DFT results

HSE06 ΔSCF on r²SCAN+rVV10 geometries run on Ge(100)(2×1) with 0.5 ML OH and 0.5 ML H paired on each dimer, with OH confined to one side of the row, surface Ge atom (bonded to 3 Ge, and to Cl of the adsorbate; 1.7 Å below the adsorbate-free surface's top heavy atom) beside reacted BCl3 (split into BCl2HO (with OH from the slab, with no bond to the surface) and Cl (on Ge)), 0.78 nm⁻² coverage (remark: its lab check passed, but had no case like this; a 3p hole stands in for the 3d one; other products may be lower) finished: binding energy E_b of the germanium 3d5/2 level with respect to the vacuum level of the surface without adsorbates (calibrated to one measured line) = 34.58 eV, Ge 3d5/2 binding energy shift relative to the substrate peak = 0.62 eV